First-principles data

The initial uptake of MoCl5 after the inhibitor (dimethylamino)trimethylsilane (100 Pa; a full layer wherever it stays) on clean Ru(0001) vs. amorphous SiO₂ with 4.1 OH/nm² (precursor supplied at 10 Pa) was studied in transition-state theory on rev-vdW-DF2//r²SCAN+rVV10 (no better than guessing on published processes) (remark: this method missed its lab check on sticking probabilities; first steps on ideal surfaces, not a film's selectivity; one patch of a glass that a learned potential made; the slab has a lower form; this approach missed its lab check on selectivity; uptake on Ru(0001) may be too high), where its log10[uptake rate on Ru(0001) / uptake rate on SiO₂] at 250 °C equals 17.3.